Q: What does r2SCAN+rVV10 give for platinum palladium cobalt silicide (PtPdCo6Si4) (Pm, #6)?
A: The magnetic moment per atom is 0.40 Bohr magnetons per atom.

Task: estimate the MACE-MPA-0 (machine-learned potential) result for C6Ge3NbTa2 (P3m1, #156).
Answer: minimum optical phonon frequency ω_min at the Γ point (imaginary modes negative) 37.72 cm-1

Q: What does PBEsol give for ZrTi6Sn4 intermetallic (R-3m, #166) (+2% biaxial strain parallel to (0001))?
A: The average volume per atom is 19.3 Å^3/atom.

Q: What does LDA give for Au5CoCu4Bi2 intermetallic (Cm, #8) (remark: not the ground state)?
A: The N(E) within ~0.4 eV of E_F is 0.577 states/eV per atom, the spin polarization P close to the Fermi level is -44.13 % and the largest on-site spin moment is 1.426 μ_B.

Task: estimate the MACE-MPA-0 (machine-learned potential) result for IrAgCu2Co4 intermetallic (P3m1, #156).
Answer: minimum optical phonon frequency ω_min at the Γ point (imaginary modes negative) 66.84 cm-1

Q: What does HSE06 give for As3InS6 (Cmc21, #36)?
A: The computed bandgap is 1.88 eV.

Q: What does PBEsol give for Hf3FeIr2 intermetallic (P4/mmm, #123)?
A: The ΔH_f is -0.72 eV atom⁻¹.

Q: What does HSE06 give for Al3As2B4P5 (Imm2, #44) (ε_biax = +1.5% in the (010) plane, all other strains zero)?
A: The computed bandgap is 0.81 eV.